Computed values

Task: estimate the HSE06 on r2SCAN+rVV10 geometries result for wurtzite GaN with Mg on 8.33% of the cation sites and Zr on 8.33% of the cation sites ((0001) film at +2% biaxial strain, one quasi-random Ga40Mg4Zr4N48 cell, lowest unconstrained path found for polarization reversal in 48 formula units).
Answer: calculated bandgap (at the transition state) 2.72 eV

Q: What does HSE06 on r2SCAN+rVV10 geometries give for a CuInP2S6-type monolayer of AgInP2Se6 (relaxed from a polar start, dipole pointing down) (remark: not checked against measurements; it has no polar well)?
A: The calculated bandgap is 1.85 eV.

Task: estimate the r2SCAN+rVV10 result for vacancy-compensated Y-doped HfO$_{2}$ in the antipolar Pbca structure, 6.25% Y on cation sites, 1.56% V_O on O sites (+3% biaxial strain relative to the polar phase's (001) plane, lowest-energy orientation for this phase, one Hf$_{30}$Y$_{2}$O$_{63}$ SQS cell) (remark: not checked against measurements).
Answer: calculated bandgap (counting any defect levels) 4.32 eV

Q: What does HSE06 on r2SCAN+rVV10 geometries give for Ca-Ti co-doped h-BN-like AlN (16.7% Ca, 16.7% Ti of cation sites), constrained to be planar (epitaxial constraint: wurtzite-phase (0001), biaxial strain +3%, single quasirandom configuration, Al$_{32}$Ca$_{8}$Ti$_{8}$N$_{48}$) (remark: this method missed its lab check)?
A: The calculated bandgap (counting any defect levels) is 1.48 eV.

Task: estimate the HSE06 on r2SCAN+rVV10 geometries result for polar orthorhombic (Pca21) HfO$_{2}$ with Y on 12.5% of the cation sites and compensating vacancies on 3.12% of the O sites ((111) film, -2% biaxial strain, Hf$_{28}$Y$_{4}$O$_{62}$ SQS cell, homogeneous polarization switching via Pbcm with O crossing the cation planes).
Answer: calculated bandgap (at the transition state) 4.88 eV

Q: What does HSE06 on r2SCAN+rVV10 geometries give for polar o-ZrO$_{2}$ co-doped on the cation sublattice with Y (6.25%) and Mo (3.12%) (zero stress, single Zr$_{29}$Y$_{2}$MoO$_{64}$ SQS, homogeneous polarization switching via Pbcm, O ions crossing the cation planes)?
A: The calculated bandgap (at the transition state) is 3.22 eV.

Q: What does HSE06 on r2SCAN+rVV10 geometries give for Be-doped wurtzite ZnO with Be on 8.33% of cation sites (film orientation (0001), +1% biaxial strain, single quasi-random Zn$_{44}$Be$_{4}$O$_{48}$ supercell, lowest unconstrained path located for switching 48 formula units)?
A: The calculated bandgap (at the transition state) is 2.81 eV.

Task: estimate the HSE06 on r2SCAN+rVV10 geometries result for rock salt Al0.67Sc0.33N with Ca on 8.33% of the cation sites and Hf on 8.33% of the cation sites (stress-free, one quasi-random Al24Sc16Hf4Ca4N48 cell) (remark: this method missed its lab check).
Answer: calculated bandgap (counting any defect levels) 1.46 eV

Task: estimate the HSE06 on r2SCAN+rVV10 geometries result for wurtzite AlN with 25% Zn and 25% Sn on the cation sublattice (0 GPa, one Al$_{24}$Zn$_{12}$Sn$_{12}$N$_{48}$ quasirandom supercell, spatially uniform +P to −P switching through P6_3/mmc).
Answer: calculated bandgap (at the transition state) 1.43 eV

Q: What does HSE06 on r2SCAN+rVV10 geometries give for TiO$_{2}$:Y,Mo (rutile, 2 Y_Ti + 1 Mo_Ti in 16 f.u.) (lowest-energy configuration found, zero stress, space group P1) (remark: not checked against measurements; the rutile cell is partly reconstructed; the rutile cell can't hold a distortion that may lower it)?
A: The calculated bandgap is 3.08 eV.

Q: What does DFT-r2SCAN give for ZnO:Cd (8.33 cat%), layered hexagonal structure with the layers fixed flat (epitaxial constraint: wurtzite-phase (0001), biaxial strain +3%, single quasirandom configuration, Zn$_{44}$Cd$_{4}$O$_{48}$) (remark: the same calculation in HSE06 missed its lab check)?
A: The calculated bandgap (counting any defect levels) is 1.32 eV.

Q: What does DFT (LDA) give for perovskite NaTaO3 ((111) film at -2% biaxial strain, space group P21/c) (remark: not checked against measurements)?
A: The calculated bandgap is 2.90 eV.